First-principles data

[LAK on r²SCAN geometries] low-density a-InGaZnO4 (ρ = 5.53 g/cm³), In atom (bonded to 5 O; 3.94 Å from the defect) at an O vacancy holding one H (charge +1; as H on metal; the missing O was bonded to 1 Ga and 2 Zn; nearest metals Ga at 1.7 Å, Zn at 1.8 Å, Zn at 2.4 Å, Zn at 3.3 Å and Zn at 3.4 Å) (remark: such values missed their lab check, which had only other elements; a learned potential made the glass): quadrupole coupling C_Q of ¹¹⁵In = 112 MHz